{"formula": "Cs4NaPbNS3", "sg": "P1", "xc": "DFT-r2SCAN", "atomic volume [A^3/atom]": 36.9}